Calculated properties

Q: What does r2SCAN give for Y3Ga3Si (Imm2)?
A: The density is 5.42 g/cc, the E_hull (compound itself excluded from the hull) is 33 meV atom⁻¹, the cohesion energy is 4.44 eV per atom and the density of states at the Fermi level is 0.44 per eV per atom.